SrF2 (Fm-3m), fluorite-type structure, in tension along [100], other stresses relaxed
functional: DFT (r2SCAN)
remark: not checked against measurements; approximate; only a few wavevectors were tested
true stress at the onset of the first instability (soft phonon mode): 15.5 GPa
tensile engineering strain at first instability: 15.4 %

cubic CoAl (Pm-3m, cubic), under [221] uniaxial tensile stress
functional: DFT (r2SCAN)
remark: not checked against measurements; run without spin, though a magnetic state lies lower at the highest stress; approximate; only a few wavevectors were tested
true stress at the onset of the first instability (elastic): 32.8 GPa
tensile engineering strain at first instability: 17.0 %

rhombohedral GeTe (R3m, rhombohedral), polar rhombohedral structure, in compression along [10-10], other stresses relaxed
functional: DFT (r2SCAN)
remark: not checked against measurements; approximate; only a few wavevectors were tested
true stress at the onset of the first instability (soft phonon mode): 4.70 GPa
compressive engineering strain at first instability: 8.5 %